Calculated properties

Calculations on NiGaP [F-43m] with MS2 yield a density of states within about 0.2 eV of the Fermi energy of 0.286 states/eV per atom and a ⟨v_F⟩ of 5.898 10⁵ m/s.